{"compound": "Hf3As2", "space_group": "Pnma", "system": "(013) surface", "method": "r2SCAN", "surface energy [J/m2]": 1.44}
{"compound": "PtZnGe", "space_group": "F-43m", "system": "(111) surface", "method": "r2SCAN", "surface energy [J/m2]": 0.90}
{"compound": "BeCdGe2As4(103) slab", "space_group": "I-4, No. 82", "method": "r2SCAN", "remark": "may be polar", "surface energy [J/m2]": 0.72}
{"compound": "beryllium aluminum telluride (BeAl2Te4)", "space_group": "I-4, No. 82", "system": "(101) facet", "method": "r2SCAN", "surface energy [J/m2]": 0.47}